Computed values

Cs4Au7Sn2 in R-3m, #166 by r2SCAN meta-GGA -> density of states at the Fermi level with spin-orbit coupling 0.23 per eV per atom
LiPu2F8 in C2/m, #12 by r2SCAN meta-GGA -> density of states at the Fermi level with spin-orbit coupling 1.07 per eV per atom
Ba2PtAs3 in Fmmm, #69 by r²SCAN+rVV10 -> density of states at the Fermi level with spin-orbit coupling 0.43 per eV per atom
PdPt3Au in C2/m, #12 by r2SCAN meta-GGA -> density of states at the Fermi level with spin-orbit coupling 1.04 per eV per atom
AuGeSb2 in I-42d, #122 by r²SCAN+rVV10 -> density of states at the Fermi level with spin-orbit coupling 0.42 per eV per atom
CoNi2PtN in P4/mmm by r2SCAN meta-GGA -> density of states at the Fermi level with spin-orbit coupling 0.83 per eV per atom, binding energy per atom relative to free atoms (SOC included) 4.76 eV per atom
Ag2Au6Si in P-62m, #189 by r2SCAN meta-GGA -> density of states at the Fermi level with spin-orbit coupling 0.24 per eV per atom
MgIr3B in R-3m, #166 by r2SCAN meta-GGA -> density of states at the Fermi level with spin-orbit coupling 0.67 per eV per atom, binding energy per atom relative to free atoms (SOC included) 5.74 eV per atom
double perovskite Sr2FeIrO6 in C2/m, #12 by r²SCAN+U -> density of states at the Fermi level with spin-orbit coupling 0.25 per eV per atom
ZrNb6Sn6 in P6/mmm, #191 by r2SCAN meta-GGA -> density of states at the Fermi level with spin-orbit coupling 0.37 per eV per atom
Gd2Co2I in P-6m2, #187 by r2SCAN meta-GGA -> density of states at the Fermi level with spin-orbit coupling 1.16 per eV per atom
Hf2CBi in P63/mmc by r2SCAN meta-GGA -> density of states at the Fermi level with spin-orbit coupling 0.42 per eV per atom
Ta2VRu3 in Pmma, #51 by r2SCAN meta-GGA -> density of states at the Fermi level with spin-orbit coupling 0.58 per eV per atom, binding energy per atom relative to free atoms (SOC included) 6.68 eV per atom
Ta4GeB2As in P-6m2 by r2SCAN meta-GGA -> density of states at the Fermi level with spin-orbit coupling 0.44 per eV per atom
La3W2N6 in I4/mmm, #139 by r2SCAN meta-GGA -> density of states at the Fermi level with spin-orbit coupling 0.35 per eV per atom, binding energy per atom relative to free atoms (SOC included) 6.34 eV per atom
ThAg2 in P6/mmm, #191 by r2SCAN meta-GGA -> density of states at the Fermi level with spin-orbit coupling 0.46 per eV per atom
LaZrTiIr2 in I-4m2 by r2SCAN meta-GGA -> density of states at the Fermi level with spin-orbit coupling 0.91 per eV per atom, binding energy per atom relative to free atoms (SOC included) 6.21 eV per atom
ScPtGaGe in C2/m, #12 by r2SCAN meta-GGA -> density of states at the Fermi level with spin-orbit coupling 0.41 per eV per atom
Sr2Ir2InSn3 in Cm, #8 by r2SCAN meta-GGA -> density of states at the Fermi level with spin-orbit coupling 0.43 per eV per atom
HfZrS in C2/m, #12 by r2SCAN meta-GGA -> density of states at the Fermi level with spin-orbit coupling 0.28 per eV per atom, binding energy per atom relative to free atoms (SOC included) 6.04 eV per atom
AlCr4Te8 in F-43m by r²SCAN+rVV10 -> density of states at the Fermi level with spin-orbit coupling 0.30 per eV per atom
LaPd4CuSb2 in R-3m by r2SCAN meta-GGA -> density of states at the Fermi level with spin-orbit coupling 0.48 per eV per atom
Pd8BBi2 in C2/m by r2SCAN meta-GGA -> density of states at the Fermi level with spin-orbit coupling 0.38 per eV per atom
La2PtAg in P21/m, #11 by r2SCAN meta-GGA -> density of states at the Fermi level with spin-orbit coupling 0.83 per eV per atom
NiPt3 in Pmmn, #59 by r2SCAN meta-GGA -> density of states at the Fermi level with spin-orbit coupling 1.22 per eV per atom, binding energy per atom relative to free atoms (SOC included) 5.01 eV per atom
Zr6RhAu5 in C2/m, #12 by r2SCAN meta-GGA -> density of states at the Fermi level with spin-orbit coupling 0.57 per eV per atom
RuRhSn4 in I4/mcm by r2SCAN meta-GGA -> density of states at the Fermi level with spin-orbit coupling 0.44 per eV per atom
Mg4RhPt3 in I4/mmm, #139 by r2SCAN meta-GGA -> density of states at the Fermi level with spin-orbit coupling 0.16 per eV per atom, binding energy per atom relative to free atoms (SOC included) 4.24 eV per atom
Sc6Co2Bi in Immm, #71 by r2SCAN meta-GGA -> density of states at the Fermi level with spin-orbit coupling 0.63 per eV per atom
YScPt2Ga2 in P-3m1, #164 by r2SCAN meta-GGA -> density of states at the Fermi level with spin-orbit coupling 0.44 per eV per atom
Ba2AuGe3 in P-6m2, #187 by r2SCAN meta-GGA -> density of states at the Fermi level with spin-orbit coupling 0.62 per eV per atom
Y2Ir2Zn in C2/c, #15 by r2SCAN meta-GGA -> density of states at the Fermi level with spin-orbit coupling 0.36 per eV per atom, binding energy per atom relative to free atoms (SOC included) 5.29 eV per atom